DFT results

When stannite Cu2HgGeS4(101) (terminated by a half-occupied layer of Hg, with S beneath, from the bulk band edges) is calculated with hybrid DFT (HSE06), the CBM depth below vacuum is 4.4 eV.
When the (011) surface of Sr2VO4Cl [Pbcm] (ending in O over Cl, from the bulk band edges) is calculated with DFT (r2SCAN), the CBM depth below vacuum is 2.8 eV.
We ran hybrid DFT (HSE06) on triclinic C2H8Br3CuNO(011) [P-1, #2] (Cu-terminated, with OH beneath, from the bulk band edges) and found that its CBM depth below vacuum is 5.0 eV.
We ran r2SCAN+rVV10 on monoclinic Cd2 Mg2 Se1 Te3(11-1) [C2, #5] (MgCdTeSe-terminated, with CdTe beneath, from the bulk band edges) and found that its CBM depth below vacuum is 4.0 eV.
We ran hybrid DFT (HSE06) on monoclinic Ag1 F11 Pd1 Zr2(11-1) [C2/m, #12] (F-terminated, with AgF and F beneath, from the bulk band edges) and found that its CBM depth below vacuum is 4.0 eV.
When the (110) surface of Cs2Al2As2O7 [Imm2] (ending in half a plane of CsO2 over As, from the bulk band edges) is calculated with hybrid DFT (HSE06), the CBM depth below vacuum is 1.4 eV.
We ran hybrid DFT (HSE06) on the (101) surface of La3MoN5 [I4/mcm] (ending in half a plane of N over La, from the bulk band edges) and found that its CBM depth below vacuum is 2.7 eV.
We ran hybrid DFT (HSE06) on chalcopyrite MgSiAs2(101) (terminated by a half-occupied layer of As, with Mg beneath, from the bulk band edges) and found that its CBM depth below vacuum is 3.2 eV.
We ran hybrid DFT (HSE06) on monoclinic Cr1 P1 S1 Se3(111) [C2/m, #12] (Se-terminated, with CrS beneath, from the bulk band edges) and found that its CBM depth below vacuum is 4.6 eV.
When rhombohedral In2 Mg3 Se6(11-20) [R3, #146] (MgSe-terminated, with Mg2Se2 beneath, from the bulk band edges) is calculated with r2SCAN+rVV10, the CBM depth below vacuum is 4.4 eV.
We ran hybrid DFT (HSE06) on the (111) surface of BaSrMnWO6 [F-43m] (ending in half a plane of Mn over SrO3, from the bulk band edges) and found that its CBM depth below vacuum is 1.1 eV.
When monoclinic F7 Sb2(011) [P2_1/m, #11] (terminated by 2 F, with F beneath, from the bulk band edges) is calculated with r2SCAN+rVV10, the CBM depth below vacuum is 4.1 eV.